[HISS] ScAgP2Se6, substitutional S on the Se site (S_Se) in a sheet, 1 in 18: theoretical widest gap near the Fermi level = 3.105 eV, theoretical gap between filled and empty levels = 3.105 eV
[M11] ordered MgS0.25Te0.75 in #31, substitutional As on the S site (As_S), 1 in 4 (remark: doubtful): theoretical widest gap near the Fermi level = 5.171 eV
[PET-OMat-S (machine-learned potential)] CaAu4Ag2 in I4/mmm: bulk modulus = 86 GPa
[HISS] SrSn5Te6 in C2/m: theoretical smallest direct gap = 0.840 eV, hole mass (harmonic mean over directions) = 0.109 m_e
[DFT-LDA] CrB-type manganese monoboride, (001) surface plane, 17.6 Å film: work function = 4.44 eV
[vdW-DF-cx] InGa5Sb6 in #156, neutral In on the Ga site (In_Ga) (site 1 of 5), 48-atom cell, from the pure elements (remark: doubtful: it includes the strain energy of another functional's geometry): formation energy = 0.29 eV
[DFT (r2SCAN)] L21 TiCu2Al, substitutional Sn on the Al site (Sn_Al), 1 in 8: density of states within about 0.4 eV of the Fermi level = 0.444 states/eV per atom
[hybrid DFT (HSE06)] Gd3YSc4O12 in Pm: magnetic moment = 1.05 μB/atom
[DFT (r2SCAN)] Ba4SnF10 in #87, (101) surface plane, 10.3 Å film: surface energy = 0.55 J/m2
[PET-OMat-S (machine-learned potential)] ordered Cd0.25Mg0.625Zn0.125Te in #38: bulk modulus = 35 GPa
[r2SCAN+SOC] ordered Zr0.625Ti0.375N in #10, neutral Ti on the Zr site (Ti_Zr) (site 3 of 3), 32-atom cell, from the pure elements (remark: doubtful: it includes the strain energy of another functional's geometry): formation energy = 0.21 eV
[r2SCAN+rVV10+SOC] Ti3TaWC5 in R3m, neutral Ta vacancy, 40-atom cell: density of states within about 0.4 eV of the Fermi level = 0.254 states/eV per atom
[MACE-MPA-0 (machine-learned potential)] Sc2Ir3Rh3B4 in P2/m, Au substituting for Rh (site 1 of 3), 1 in 6: substitution energy = 1.66 eV
[DFT (PBEsol)] MgZrRhIn in F-43m: electron effective mass = 0.73 m_e
[HSEsol] K5AuI4 in I4/mmm, (001) surface, 17.3 Å film: ionization potential = 5.50 eV
[DFT (PBEsol)] Pu3Al in #99, substitutional In on the Al site (In_Al), 1 in 8: lattice constant a = 4.560 Å, lattice constant c = 3.819 Å, mean distance from the doped site to its 14 nearest neighbours = 3.238 Å, change in volume per atom = 1.693 %
[r2SCAN0] Ca6HfSe8 in Fm-3m: theoretical band gap = 3.76 eV
[TM] MgRh2In in #123: density of states within about 0.4 eV of the Fermi level = 0.359 states/eV per atom
[DFT (r2SCAN)] CaLa2CSn in #65: theoretical band gap = 0.00 eV
[MACE-MPA-0+D3(BJ) (machine-learned potential)] ordered GaTe0.125Se0.625S0.25 in #156, neutral S-site vacancy (V_S) (site 2 of 2), 48-atom cell, from the pure elements (remark: doubtful): formation energy = 3.13 eV
[DFT-LDA] MgAg2GeSe4 in I-4, (100) surface, 11.9 Å film: theoretical band gap = 0.89 eV
[hybrid DFT (HSE06)] Ba2SrV2O8 in R-3m: lattice constant a = 5.766 Å, lattice constant c = 20.95 Å, density = 4.890 g/cm³, mean distance to the nearest neighbour = 1.898 Å, mean distance from Ba to its 10 nearest neighbours = 2.873 Å
[hybrid DFT (HSE06)] SrPdRuGe2 in #119, neutral Ru-site vacancy (V_Ru), 25-atom cell: density of states within about 0.4 eV of the Fermi level = 0.285 states/eV per atom
[SevenNet-0 (machine-learned potential)] YInSe3 in #156, neutral interstitial H atom (H_i), 35-atom cell, from the pure elements (remark: doubtful: it includes the strain energy of another functional's geometry): formation energy = 0.44 eV